| Crystal | Symmetry | Case | Theory | Result |
|---|---|---|---|---|
| Ge₄LaSr | I-4m2, tetragonal | - | r2SCAN | mean density of states in a window of roughly ±0.4 eV centred on E_F 0.319 states/eV per atom |
| Ba3In2As4 | C2/m | (110) surface, 12.5 Å film | HISS+SOC | electron affinity χ 2.69 eV |
| NiCu2Al | I-4m2 | (100) surface, 5.4 Å film | r2SCAN | average nearest-neighbor distance 2.466 Å; slab thickness d between the centres of the outermost atoms 3.638 Å; shortest interatomic distance 2.434 Å |
| Bi₂La₃Se | P-3m1, trigonal | - | PET-OMat-S (machine-learned potential) | formation enthalpy -1.34 eV/atom |